AgSrSi (space group P6₃/mmc, hexagonal) by HSE => volume 25.5 Å³/atom
Mg₂Cd₂S₃Se (space group Pmm2, orthorhombic), at 2 GPa by r²SCAN => lowest optical phonon at the zone centre (negative if imaginary) 44.13 cm⁻¹, mean electronic relative permittivity 4.696, long-wavelength refractive index (mean over directions) 2.167